First-principles data

- chalcopyrite CaGeN₂(101) slab: r2SCAN meta-GGA γ_surf 1.60 J/m2
- PbSc₂Se₄(100) slab (Pnma): r2SCAN meta-GGA γ_surf 0.37 J/m2